First-principles data

Within HSE06 + SOC, holes in the valence band of Ag2GeF6 in P21/c, no. 14 (remark: The holes are so heavy that they may hop rather than move in bands, which the calculation assumes) is found to have a Seebeck coefficient α for a doping density of 1e+18/cm³ at 900 K of 897 μV/K, a Seebeck coefficient α for a doping density of 1e+19/cm³ at 900 K of 698 μV/K, a Seebeck coefficient α for a doping density of 1e+20/cm³ at 900 K of 500 μV/K and a Seebeck coefficient α for a doping density of 1e+21/cm³ at 900 K of 300 μV/K.
Within HSE06 + SOC, electron transport in Cd2Sn2SbP3 in C2, no. 5 is found to have a Seebeck coefficient α for a doping density of 1e+18/cm³ at 900 K of -321 μV/K, a Seebeck coefficient α for a doping density of 1e+19/cm³ at 900 K of -157 μV/K and a Seebeck coefficient α for a doping density of 1e+20/cm³ at 900 K of -98 μV/K.
Holes in LiZnPO4·H2O in Pna21 was studied in HSE06 + SOC (remark: The holes are so heavy that they may hop rather than move in bands, which the calculation assumes), where its Seebeck coefficient α for a doping density of 1e+18/cm³ at 900 K equals 842 μV/K, its Seebeck coefficient α for a doping density of 1e+19/cm³ at 900 K equals 643 μV/K, its Seebeck coefficient α for a doping density of 1e+20/cm³ at 900 K equals 445 μV/K and its Seebeck coefficient α for a doping density of 1e+21/cm³ at 900 K equals 247 μV/K.
Within HSE06 + SOC, holes in the valence band of BaY2O4 in Pnma, no. 62 is found to have a Seebeck coefficient α for a doping density of 1e+18/cm³ at 900 K of 814 μV/K, a Seebeck coefficient α for a doping density of 1e+19/cm³ at 900 K of 616 μV/K, a Seebeck coefficient α for a doping density of 1e+20/cm³ at 900 K of 418 μV/K and a Seebeck coefficient α for a doping density of 1e+21/cm³ at 900 K of 224 μV/K.
Within r²SCAN + SOC, electron transport in BiGaZrO5 in C2/c, no. 15 is found to have a Seebeck coefficient α for a doping density of 1e+18/cm³ at 900 K of -741 μV/K, a Seebeck coefficient α for a doping density of 1e+19/cm³ at 900 K of -543 μV/K, a Seebeck coefficient α for a doping density of 1e+20/cm³ at 900 K of -345 μV/K and a Seebeck coefficient α for a doping density of 1e+21/cm³ at 900 K of -153 μV/K.
Holes in the valence band of cotunnite HfO2 in Pnma, no. 62 was studied in r²SCAN + SOC, where its Seebeck coefficient α for a doping density of 1e+18/cm³ at 900 K equals 831 μV/K, its Seebeck coefficient α for a doping density of 1e+19/cm³ at 900 K equals 633 μV/K, its Seebeck coefficient α for a doping density of 1e+20/cm³ at 900 K equals 435 μV/K and its Seebeck coefficient α for a doping density of 1e+21/cm³ at 900 K equals 244 μV/K.
Within HSE06 + SOC, holes in the valence band of BaSr2ZrO5 in Immm, no. 71 is found to have a Seebeck coefficient α for a doping density of 1e+18/cm³ at 900 K of 841 μV/K, a Seebeck coefficient α for a doping density of 1e+19/cm³ at 900 K of 643 μV/K, a Seebeck coefficient α for a doping density of 1e+20/cm³ at 900 K of 444 μV/K and a Seebeck coefficient α for a doping density of 1e+21/cm³ at 900 K of 246 μV/K.
Electron transport in Hf3O3N2 in Cm, no. 8 was studied in r²SCAN + SOC, where its Seebeck coefficient α for a doping density of 1e+18/cm³ at 900 K equals -700 μV/K, its Seebeck coefficient α for a doping density of 1e+19/cm³ at 900 K equals -502 μV/K, its Seebeck coefficient α for a doping density of 1e+20/cm³ at 900 K equals -304 μV/K and its Seebeck coefficient α for a doping density of 1e+21/cm³ at 900 K equals -117 μV/K.